DFT results

When Ag2As2Ce [P-3m1, No. 164] is calculated with PBE, the lattice parameter a is 4.350 Å, the c lattice constant is 6.830 Å, the density is 7.502 g/cm^3, the ⟨dNN⟩ is 2.745 Å and the shortest nearest-neighbor distance is 2.693 Å.
When bismuth substituting for tellurium (BiTe) in MnTe2 [Pa-3, No. 205] (dopant: Bi, 6.25%) is calculated with PBE, the lattice parameter a is 6.709 Å, the average bond length at the dopant site (3 nearest neighbors) is 2.874 Å and the relative change in volume per atom is 1.372 %.
When BiSb3Te6 [Cm, No. 8] is calculated with r²SCAN+D3(BJ), the lattice parameter a is 7.462 Å, the cell length b is 4.308 Å and the c lattice constant is 20.84 Å.
We ran PBEsol on AlAsPTl [P3m1, No. 156] and found that its lattice parameter a is 4.119 Å, its c lattice constant is 6.758 Å, its density is 5.639 g/cm^3, its ⟨dNN⟩ is 2.449 Å and its shortest nearest-neighbor distance is 2.369 Å.
We ran PBEsol on oxygen substituting for nitrogen (ON) (next to 2 Nb and 4 Ta) in CN3Nb3Ta [Pmm2, No. 25] (dopant: O, 16.7%) and found that its lattice parameter a is 2.871 Å, its cell length b is 2.953 Å, its c lattice constant is 10.21 Å, its average bond length at the dopant site (6 nearest neighbors) is 2.245 Å and its relative change in volume per atom is 0.264 %.
We ran PBEsol on Cu5Pt [P-3m1, No. 164] and found that its lattice parameter a is 2.611 Å, its c lattice constant is 12.48 Å, its density is 11.55 g/cm^3, its ⟨dNN⟩ is 2.530 Å and its shortest nearest-neighbor distance is 2.510 Å.
We ran PBE on HfO4Ti [I-4m2, No. 119] and found that its lattice parameter a is 3.911 Å, its c lattice constant is 10.15 Å, its density is 6.213 g/cm^3, its ⟨dNN⟩ is 1.997 Å and its mean nearest-neighbour (NN) distance of hafnium for a coordination number of 6 is 2.071 Å. In the lab, HfO4Ti (Pbcn) shows a density of 7.21 g/cm³.
We ran LDA on CN2NbW2 [P-6m2, No. 187] and found that its lattice parameter a is 2.888 Å, its c lattice constant is 8.471 Å, its density is 13.59 g/cm^3, its ⟨dNN⟩ is 2.176 Å and its shortest nearest-neighbor distance is 2.168 Å.
We ran r²SCAN on Ge2SeSnTe2 [P3m1, No. 156] and found that its lattice parameter a is 4.197 Å, its c lattice constant is 11.09 Å, its density is 5.875 g/cm^3, its ⟨dNN⟩ is 2.821 Å and its shortest nearest-neighbor distance is 2.814 Å.
We ran r²SCAN on GaAlSb2 [P3m1] and found that its lattice parameter a is 4.339 Å and its c lattice constant is 7.153 Å.
When lithium substituting for zinc (LiZn) in GaInO4Zn [R3m, No. 160] (1 out of 4) is calculated with PBEsol, the lattice parameter a is 3.313 Å, the c lattice constant is 25.72 Å, the average bond length at the dopant site (4 nearest neighbors) is 2.021 Å and the relative change in volume per atom is -0.571 %.
We ran r²SCAN on platinum substituting for rhodium (PtRh) (12-fold site) in Rh3Si2 [P-3m1, No. 164] (1 out of 18) and found that its lattice parameter a is 3.972 Å, its c lattice constant is 5.073 Å, its average bond length at the dopant site (12 nearest neighbors) is 2.683 Å and its relative change in volume per atom is 0.573 %.
We ran r²SCAN on GaInO6Sc2 [R3, No. 146] and found that its lattice parameter a is 5.287 Å and its c lattice constant is 14.17 Å.
When P substituting for O in infinite-layer SrFeO2 [P4/mmm] (6.25% P) is calculated with PBE, the lattice parameter a is 3.979 Å, the c lattice constant is 3.582 Å, the average bond length at the dopant site (2 nearest neighbors) is 2.128 Å and the relative change in volume per atom is 4.788 %.
We ran PBEsol on phosphorus substituting for carbon (PC) (site 1 of 5) in 15R-CSi (1 out of 20) and found that its lattice parameter a is 3.109 Å, its c lattice constant is 38.16 Å, its average bond length at the dopant site (4 nearest neighbors) is 2.160 Å and its relative change in volume per atom is 2.885 %.
We ran PBEsol on FeCo3 [P4/mmm] and found that its lattice parameter a is 2.459 Å and its c lattice constant is 7.024 Å.